DFT results

PBEsol predicts that Ti6AlInC2 (titanium aluminum indium carbide) in Pmma (2/2 superlattice) has an In–neighbour distance averaged over the 12 closest atoms of 2.972 angstrom.
PBEsol predicts that intermetallic Ag2InSn in P2/m (1/1 superlattice) has an In–neighbour distance averaged over the 12 closest atoms of 3.093 angstrom and a Sn–neighbour distance averaged over the 12 closest atoms of 3.093 angstrom.